DFT results

[r2SCAN+rVV10] Sb1 Se3 Sn1 [P2_1/m]: imaginary part of the interband dielectric function at 0.5 eV = 15, imaginary part of the interband dielectric function at 0.75 eV = 13, imaginary part of the interband dielectric function at 1 eV = 8.5, imaginary part of the interband dielectric function at 1.25 eV = 4.0, imaginary part of the interband dielectric function at 1.5 eV = 4.5, imaginary part of the interband dielectric function at 2 eV = 20
[DFT-r2SCAN] Al3 Mn1 Ru4 [Pmmm]: imaginary part of the interband dielectric function at 0.5 eV = 63, imaginary part of the interband dielectric function at 0.75 eV = 39, imaginary part of the interband dielectric function at 1 eV = 44, imaginary part of the interband dielectric function at 1.25 eV = 34, imaginary part of the interband dielectric function at 1.5 eV = 19, imaginary part of the interband dielectric function at 2 eV = 12
[DFT-r2SCAN] Sc1 Zn3 [Cmcm]: imaginary part of the interband dielectric function at 0.5 eV = 74, imaginary part of the interband dielectric function at 0.75 eV = 49, imaginary part of the interband dielectric function at 1 eV = 36, imaginary part of the interband dielectric function at 1.25 eV = 30, imaginary part of the interband dielectric function at 1.5 eV = 25, imaginary part of the interband dielectric function at 2 eV = 16
[DFT-r2SCAN] Fe1 Ir1 Rh1 Zn1 [F-43m]: imaginary part of the interband dielectric function at 3 eV = 19, imaginary part of the interband dielectric function at 5 eV = 6.6
[DFT-r2SCAN] Ca1 Cu2 Mg1 [Pnma]: imaginary part of the interband dielectric function at 3 eV = 5.0, imaginary part of the interband dielectric function at 5 eV = 2.7
[DFT-r2SCAN] Ga8 Y3 Zn3 [Immm]: imaginary part of the interband dielectric function at 0.5 eV = 78, imaginary part of the interband dielectric function at 0.75 eV = 46, imaginary part of the interband dielectric function at 1 eV = 41, imaginary part of the interband dielectric function at 1.25 eV = 44, imaginary part of the interband dielectric function at 1.5 eV = 36, imaginary part of the interband dielectric function at 2 eV = 28
[DFT-r2SCAN] N1 Sn1 Zr6 [R-3]: imaginary part of the interband dielectric function at 0.5 eV = 62, imaginary part of the interband dielectric function at 0.75 eV = 50, imaginary part of the interband dielectric function at 1 eV = 33, imaginary part of the interband dielectric function at 1.25 eV = 27, imaginary part of the interband dielectric function at 1.5 eV = 28, imaginary part of the interband dielectric function at 2 eV = 22
[DFT-r2SCAN] Al2 Mg1 Pd8 [Immm]: imaginary part of the interband dielectric function at 3 eV = 11, imaginary part of the interband dielectric function at 5 eV = 4.6
[DFT-r2SCAN] Ni16 Sc6 Ti7 [Fm-3m]: imaginary part of the interband dielectric function at 3 eV = 17, imaginary part of the interband dielectric function at 5 eV = 7.7
[DFT-r2SCAN] Hf2 Ni9 Sn1 [P4/mmm]: imaginary part of the interband dielectric function at 0.5 eV = 15, imaginary part of the interband dielectric function at 0.75 eV = 26, imaginary part of the interband dielectric function at 1 eV = 52, imaginary part of the interband dielectric function at 1.25 eV = 40, imaginary part of the interband dielectric function at 1.5 eV = 50, imaginary part of the interband dielectric function at 2 eV = 31
[DFT-r2SCAN] Nb1 V2 [P6_3/mmc]: imaginary part of the interband dielectric function at 0.5 eV = 71, imaginary part of the interband dielectric function at 0.75 eV = 55, imaginary part of the interband dielectric function at 1 eV = 53, imaginary part of the interband dielectric function at 1.25 eV = 46, imaginary part of the interband dielectric function at 1.5 eV = 45, imaginary part of the interband dielectric function at 2 eV = 40
[DFT-r2SCAN] Co1 Ir1 Pt1 Ti1 [Pmmm]: imaginary part of the interband dielectric function at 3 eV = 34, imaginary part of the interband dielectric function at 5 eV = 7.7
[DFT-r2SCAN] Ag1 Pt1 Sc1 Y1 [P4mm]: imaginary part of the interband dielectric function at 3 eV = 5.0, imaginary part of the interband dielectric function at 5 eV = 10
[DFT-r2SCAN] PdZnAl3 [Cmce]: imaginary part of the interband dielectric function at 3 eV = 14, imaginary part of the interband dielectric function at 5 eV = 4.2
[DFT-r2SCAN] La2 Pt1 Rh3 [R-3m]: imaginary part of the interband dielectric function at 0.5 eV = 53, imaginary part of the interband dielectric function at 0.75 eV = 52, imaginary part of the interband dielectric function at 1 eV = 39, imaginary part of the interband dielectric function at 1.25 eV = 40, imaginary part of the interband dielectric function at 1.5 eV = 46, imaginary part of the interband dielectric function at 2 eV = 25
[r2SCAN+rVV10] Sr1 Te8 Y6 [Fm-3m]: imaginary part of the interband dielectric function at 0.5 eV = 2.9, imaginary part of the interband dielectric function at 0.75 eV = 2.8, imaginary part of the interband dielectric function at 1 eV = 5.0, imaginary part of the interband dielectric function at 1.25 eV = 2.4, imaginary part of the interband dielectric function at 1.5 eV = 1.7, imaginary part of the interband dielectric function at 2 eV = 1.2